Calculated properties

According to HSE06, an oxygen vacancy in orthorhombic SrCaTi$_2$O$_6$ (strontium calcium titanium oxide) (space group Pmc2$_1$) (site 2b, x/a = 0.5, y/b = 0.32, z/c = 0.49) (remark: further charges may be stable) has an E(+2/+1) - E$_{VBM}$ of 3.88 eV, an E$_{CBM}$ - E(+2/+1) of 0.00 eV, an E(+1/0) - E$_{VBM}$ of 3.88 eV and an E$_{CBM}$ - E(+1/0) of 0.00 eV.